Simulation summary

Crystal & Space group & System & Theory & Remark & Net spin moment of the cell [μB] & Largest spin moment on one atom [μB] \\
\hline
M-type GdTaO4 & C2/c & Pb incorporated on the Ta sublattice (Pb_Ta), 1/4 substitution & MS1 & doubtful & 13 & 6.816 \\
cubic MgZrF6 & - & Ta incorporated on the Zr sublattice (Ta_Zr), 1/4 substitution & optB86b-vdW & - & 1 & 0.777 \\
TaTe4 & P4/mcc & vanadium incorporated on the Ta sublattice, 1/8 substitution & r²SCAN & doubtful: the moment doesn't fit the electron count, so bands are partly filled on this k-mesh & 1.748 & 1.834 \\
delafossite ScCuO2 & R-3m & Cr incorporated on the Sc sublattice (Cr_Sc), 1/7 substitution & GGA-PBEsol & - & 3 & 2.767 \\